According to transition-state theory on RPBE//r2SCAN+rVV10, the reaction O-Co(EtCp)* + H2O → O-Co(OH)* + EtCpH (co-reactant's ligand exchange; following O-H* + Co(EtCp)2 → O-Co(EtCp)* + EtCpH; the grafted Co is bonded to one O and one OH of the surface) on low-cristobalite SiO2(101) with 4.9 single silanol groups per square nanometre (1.63 nm² cell) (remark: r2SCAN+rVV10 missed its lab check on barriers; a spin crossing wasn't calculated) has a common logarithm of the barrier-crossing frequency per free site, in s⁻¹, from the gas at 1 Torr and 100 °C of -4.3, a common logarithm of the barrier-crossing frequency per free site, in s⁻¹, from the gas at 1 Torr and 200 °C of -3.0, a common logarithm of the barrier-crossing frequency per free site, in s⁻¹, from the gas at 1 Torr and 300 °C of -2.1 and a common logarithm of the barrier-crossing frequency per free site, in s⁻¹, from the gas at 1 Torr and 400 °C of -1.5.
According to transition-state theory on r2SCAN+rVV10, the etch step (*Ge)2(*GeH)GeBr + HCl(g) → (*Ge)2GeBrCl + *GeH2 (HCl breaking the Ge-Ge dimer bond) on (2×1)-reconstructed Ge(100) surface with each dimer atom capped by a single H (1.28 nm² cell) (remark: this method missed its lab check on barriers; a lower path may exist) has a log10 of the elementary-step rate per free surface site in s⁻¹ from the gas at p = 1 Torr and T = 25 °C of -17.0, a log10 of the elementary-step rate per free surface site in s⁻¹ from the gas at p = 1 Torr and T = 250 °C of -8.3, a log10 of the elementary-step rate per free surface site in s⁻¹ from the gas at p = 1 Torr and T = 600 °C of -3.6, a log10 of the rate constant in s⁻¹ for passage from the adsorbed state through the TS at 25 °C of -11.6, a log10 of the rate constant in s⁻¹ for passage from the adsorbed state through the TS at 250 °C of -1.4 and a log10 of the rate constant in s⁻¹ for passage from the adsorbed state through the TS at 600 °C of 4.1.
At the transition-state theory on r2SCAN+rVV10 level, the etch step Cl2(g) → Cl (on the site's neighbour Si) + Cl (on the site's own Si), with the surface's Si-Si parted (the first reaction of Cl2 near the Si-Si back bond of (*Si)(*SiH)2SiH) on Si(110) surface with each topmost Si atom bonded to one H atom (1.25 nm² cell) (remark: this method missed its lab check on barriers; another bond may react more easily) shows a log10 of the elementary-step rate per free surface site in s⁻¹ from the gas at p = 1 Torr and T = 25 °C of -4.3, a log10 of the elementary-step rate per free surface site in s⁻¹ from the gas at p = 1 Torr and T = 250 °C of -1.2, a log10 of the elementary-step rate per free surface site in s⁻¹ from the gas at p = 1 Torr and T = 600 °C of 0.6, a log10 of the rate constant in s⁻¹ for passage from the adsorbed state through the TS at 25 °C of 2.1 and a log10 of the rate constant in s⁻¹ for passage from the adsorbed state through the TS at 250 °C of 6.5.
At the transition-state theory on HSE06-D3(BJ)//r2SCAN+rVV10 with a CCSD(T) cluster correction level, the etch step (*N)2(*NH)Si(CH3) + HCl(g) → (*N)2(*NH)SiCl + CH4(g) (HCl replacing CH3) on β-Si3N4(0001) with 6.0 × 10¹⁴ NH2/cm² and 6.0 × 10¹⁴ NH/cm² (1.50 nm² cell) (remark: r2SCAN+rVV10 missed its lab check on barriers; a higher saddle may lie on the way; the saddle may be that of another motion; this method's largest rise lies between other states) shows a log10 of the elementary-step rate per free surface site in s⁻¹ from the gas at p = 1 Torr and T = 250 °C of -8.8 and a log10 of the elementary-step rate per free surface site in s⁻¹ from the gas at p = 1 Torr and T = 600 °C of -3.7.